| Compound | Space group | System | Functional | Remark | Result |
|---|---|---|---|---|---|
| RaSr2F6 | I4/mmm | neutral H interstitial, 36-atom cell, from the pure elements | DFT (r2SCAN) | - | defect formation enthalpy ΔH$_f$ 2.26 eV |
| ZnInAsTe | R3m | - | MS0 | doubtful: it includes the strain energy of another functional's geometry | formation enthalpy -0.35 eV per atom |